Simulation summary

bare wurtzite ZnO(10-10) surface, O atom (in ClMoO2; bonded to Mo) of reacted MoO2Cl2 (split into ClMoO2 (on O and Zn) and Cl (on Zn)), adsorbed at a surface density of 0.75 × 10¹⁴ per cm² / r2SCAN ΔSCF on r2SCAN+rVV10 geometries (remark: its lab check passed, but had no case like this; other products may be lower) / core-level O 1s binding energy (from the vacuum level of the adsorbate-free surface, calibrated to one measured line) 535.84 eV / core-level O 1s binding-energy shift (relative to the substrate's own line) 0.37 eV / initial-state part of the O 1s shift (relative to the substrate's own line) 0.48 eV / final-state (screening) part of the O 1s shift (relative to the substrate's own line) -0.11 eV
sapphire (Al2O3), Ge_Al–Hf_Al complex, charge -1, spin 1/2, about C3 symmetry, nucleus: Ge with 3 O at 2.01 Å, part of the defect and with the most spin / HSE06 (remark: the isotropic part lacks core polarization) / principal ⁷³Ge hyperfine value (smallest in size) -137 MHz / principal ⁷³Ge hyperfine value (middle in size) -137 MHz / principal ⁷³Ge hyperfine value (largest in size) -229 MHz
clean (0001) surface of hexagonal La2O3, surface O atom (bonded to 3 La, and to Si of the adsorbate; 0.5 Å above the adsorbate-free surface's top heavy atom) beside reacted Si2H6 (split into SiH3 (on O) and SiH3 (on La)), adsorbed at a surface density of 0.83 × 10¹⁴ per cm² / HSE06 ΔSCF on r2SCAN+rVV10 geometries (remark: its lab check passed, but had no case like this; other products may be lower; a little less sure, as it converged slowly) / core-level O 1s binding energy (from the vacuum level of the adsorbate-free surface, calibrated to one measured line) 535.45 eV
S-doped In2O3 (Ia-3, 4.17% of O sites substituted, 1.9×10²¹ cm⁻³), non-SOC calculation, ordered array of neutral impurities, host at its undoped r2SCAN lattice constants / r²SCAN (remark: not checked against measurements) / number of free carriers per dopant in the host's bands 0.00
pre-reaction complex for the gas-phase abstraction reaction Al(CH3)3 + CF3 → Al(CH2)(CH3)2 + CHF3, 2S+1 = 2 / PBE0-D3(BJ)//ωB97X-D3(BJ) (remark: not checked against measurements) / enthalpy at 298 K relative to the separated reactants -13.3 kJ/mol
hafnon (HfSiO4), B_Si–Y_Hf complex, charge -1, spin 1/2, about Cs symmetry, nucleus: Y with 8 O at 2.22 to 2.44 Å, part of the defect, 2.44 Å from the atom with the most spin / HSE06 (remark: the isotropic part lacks core polarization) / principal ⁸⁹Y hyperfine value (smallest in size) -8.07 MHz / principal ⁸⁹Y hyperfine value (middle in size) -8.08 MHz / principal ⁸⁹Y hyperfine value (largest in size) -16.5 MHz
Si(100)-(2×1), with one H on each dimer atom, surface Si atom (bonded to 3 Si, and to Sb of the adsorbate; level with the adsorbate-free surface's top heavy atom) beside the adsorbed product of the step Si-H* + Sb(OEt)3 → Si-Sb(OEt)2* + EtOH, coverage 0.85 per nm² / r2SCAN on r2SCAN+rVV10 geometries (remark: the product may have lower forms) / Bader charge of Si (ground state) -0.03 e
Ge(100)-(2×1) with two H atoms per dimer, one at each end, F atom (in HF, which has no bond to the surface; bonded to H; donating an H bond to F) of reacted F2 (split into HF (with H from the slab, with no bond to the surface) and F (on Ge)), adsorbed at a surface density of 0.78 × 10¹⁴ per cm² / r2SCAN ΔSCF on r2SCAN+rVV10 geometries (remark: not checked against measurements; other products may be lower) / core-level F 1s binding-energy shift (relative to F bonded to F in gaseous F2) -6.10 eV / initial-state part of the F 1s shift (relative to F bonded to F in gaseous F2) -4.00 eV / final-state (screening) part of the F 1s shift (relative to F bonded to F in gaseous F2) -2.10 eV
cleavage of the Si–O bond by HF in water for the Si(OH)2F-OSi(OH)3 cluster model of SiO2, 6 additional explicit water molecules, 1 M etchant, associative pathway, not the lowest path found / ωB97M-V/C-PCM//B3LYP-D4 (remark: this method missed its lab check) / Gibbs energy barrier at 25 °C (largest rise from the reactants or any minimum reached first) 40.9 kJ/mol
Cu2O [Pn-3m], interstitial H, net spin 0 μB at charge +1 and 1 μB at charge 0, in a metastable form at charge 0 / DD-r2SCAN / transition level above valence band (+1/0) 1.22 eV / transition level below conduction band (+1/0) 0.93 eV
h-BN, Al_B–B_N complex, using measured cell parameters, net charge +2 / r²SCAN / Bader charge of N (one atom 2.7 Å from the defect's centre) -2.26 e / Bader charge of B (one atom 2.9 Å from the defect's centre) 2.21 e / Bader charge of B (one atom 3.0 Å from the defect's centre) 2.22 e / Bader charge of N (one atom 3.0 Å from the defect's centre) -2.31 e / Bader charge of B (one atom 3.1 Å from the defect's centre) 2.21 e / Bader charge of N (one atom 3.2 Å from the defect's centre) -2.19 e
In-Ga-Zn oxide (amorphous, 3:2:1 metal atomic ratio), O atom (bonded to 2 In and 2 Ga; 2.73 Å from the defect) at an O vacancy holding two H (charge +2; as one H on metal and a hydroxyl; the missing O was bonded to 2 In, 1 Ga and 1 Zn; nearest metals Zn at 1.8 Å, Ga at 1.9 Å, In at 2.8 Å, In at 2.8 Å and In at 3.2 Å) / r²SCAN (remark: such values missed their lab check; a learned potential made the glass) / quadrupole coupling C_Q of ¹⁷O -2.56 MHz / field-gradient asymmetry η 0.49